DFT results

As₂Te₂Se (R3̄m, No. 166) by rev-vdW-DF2 -> heat of formation -0.06 eV atom⁻¹